Formula & Space group & Theory & Result \\
\hline
TiNbO$_{4}$ & I4$_{1}$md & r2SCAN+U & hydrostatic pressure coefficient of the energy gap -21.3 meV/GPa; computed dE_g/d ln V 4.46 eV; computed V(∂E$_{g}$^dir/∂V) 4.40 eV; logarithmic volume derivative of the magnetic moment 0.50; modulus of hydrostatic compression 209 GPa \\
Y3ScS6 & R-3 & r2SCAN meta-GGA & hydrostatic pressure coefficient of the energy gap -10.7 meV/GPa; computed dE_g/d ln V 0.77 eV; computed V(∂E$_{g}$^dir/∂V) 0.47 eV; modulus of hydrostatic compression 72.4 GPa \\
CH2HgN5 & P21/c & r2SCAN+rVV10 & hydrostatic pressure coefficient of the energy gap 96.0 meV/GPa; computed dE_g/d ln V -2.26 eV; modulus of hydrostatic compression 23.5 GPa \\
ThTi2O6 & C2/m & r2SCAN meta-GGA & hydrostatic pressure coefficient of the energy gap 6.2 meV/GPa; computed dE_g/d ln V -0.99 eV; computed V(∂E$_{g}$^dir/∂V) -1.54 eV; modulus of hydrostatic compression 161 GPa \\